Simulation summary

r2SCAN run on D022 TaGa3, (0 0 1) surface, 2 Ga termination above TaGa finished: work function Φ = 4.6 eV
r2SCAN+rVV10 run on Ba3Ge2N2 (P21/m, no. 11), (0 0 1) surface, Ge termination above Ba finished: work function Φ = 2.2 eV
r2SCAN run on ScTi2N (Cmmm), (100) surface, ending in ScTi2N over ScTi2N finished: work function Φ = 3.7 eV
r2SCAN+rVV10 run on Hg2TeS (P-4m2), (100) surface, ending in HgS over HgTe finished: work function Φ = 5.2 eV
r2SCAN run on YCr2Al20 (Fd-3m, no. 227), (1 1 0) surface, a half-occupied layer of CrAl termination above 2 Al finished: work function Φ = 4.3 eV
r2SCAN run on Y5In3 (P63/mcm, no. 193), (0001) surface, 2 Y termination above Y3In3 finished: work function Φ = 2.5 eV
r2SCAN run on Ag7ZnF12 (R-3), (10-11) surface, ending in Ag over F finished: work function Φ = 5.1 eV
r2SCAN run on B20 MnSi (P213, no. 198), (1 1 1) surface, Si termination above 3 Mn finished: work function Φ = 4.8 eV
r2SCAN run on Zr3GaC (Cmcm, no. 63), (0 1 0) surface, a half-occupied layer of Ga termination above 2 Zr finished: work function Φ = 3.9 eV
r2SCAN run on A15 Nb3Bi, (2 1 1) surface, Nb termination above NbBi finished: work function Φ = 3.8 eV
r2SCAN run on CaNiGe (P4/nmm), (001) surface, ending in Ca over Ge finished: work function Φ = 2.1 eV
r2SCAN run on Mn3FeCo4 (P4/mmm, no. 123), (1 0 1) surface, Fe termination above Co finished: work function Φ = 3.9 eV
r2SCAN run on La2In (P-6m2, no. 187), (11-20) surface, La2In termination above La2In finished: work function Φ = 3.2 eV
r2SCAN run on NbAs (P-6m2, no. 187), (10-10) surface, Nb termination above As finished: work function Φ = 4.0 eV
r2SCAN+rVV10 run on NbBS (R-3m, no. 166), (0001) surface, S termination above Nb finished: work function Φ = 5.8 eV
r2SCAN run on In2Ti5N3 (R-3m, no. 166), (10-11) surface, Ti termination above N, In, Ti and Ti finished: work function Φ = 3.4 eV
r2SCAN run on Au3In2 (P-3m1, no. 164), (10-10) surface, AuIn termination above AuIn finished: work function Φ = 4.2 eV
r2SCAN run on 9M-BaIrO3, (1 0 0) surface, Ba termination above O finished: work function Φ = 3.0 eV
r2SCAN run on SrMg2PtAu (I4mm, no. 107), (1 0 1) surface, Sr termination above Mg finished: work function Φ = 2.4 eV
r2SCAN run on UFe2Si2 (I4/mmm, no. 139), (1 0 3) surface, Fe termination above Si finished: work function Φ = 4.1 eV
r2SCAN run on Sr6FeIr2O12 (C2/m, no. 12), (1 1 0) surface, a half-occupied layer of O termination above Sr, O, IrO, O, Sr, O, Sr, O and IrO finished: work function Φ = 3.6 eV
r2SCAN run on CuNiCr4Se8 (F-43m, no. 216), (1 1 0) surface, Cr2Se4 termination above CuNiCr2Se4 finished: work function Φ = 5.6 eV
r2SCAN run on LaNiPtGa2 (P4/nmm, no. 129), (0 0 1) surface, a half-occupied layer of La termination above Ga finished: work function Φ = 2.3 eV
r2SCAN run on Y6Mg5Bi (Immm, no. 71), (0 1 1) surface, Y termination above Bi finished: work function Φ = 3.0 eV
r2SCAN run on Ba5Cr5O14 (P-3m1, no. 164), (01-11) surface, Ba termination above Ba and O finished: work function Φ = 1.8 eV
r2SCAN+rVV10 run on Cu2HgGeTe3S (Cm, no. 8), (1 0 0) surface, 3 Te termination above S finished: work function Φ = 5.7 eV
r2SCAN run on Sc7C5 (C2/m), (10-2) surface, ending in C over C and Sc finished: work function Φ = 3.5 eV
r2SCAN run on AlCr2Se4 (Fd-3m, no. 227), (1 0 0) surface, a half-occupied layer of Al termination above Cr2Se4 finished: work function Φ = 4.8 eV
r2SCAN run on BaPt2O6 (P-31m, no. 162), (10-12) surface, a half-occupied layer of BaO2 termination above O finished: work function Φ = 5.3 eV
r2SCAN+rVV10 run on La8GeSe3S4 (R-3m), (10-11) surface, ending in half a plane of Se2S2 over 4 La finished: work function Φ = 4.0 eV
r2SCAN run on TiNiCuIn (F-43m, no. 216), (1 0 0) surface, NiCu termination above TiIn finished: work function Φ = 4.5 eV
r2SCAN run on CmPt2 (Fd-3m, no. 227), (1 0 0) surface, a half-occupied layer of Cm termination above 2 Pt finished: work function Φ = 3.4 eV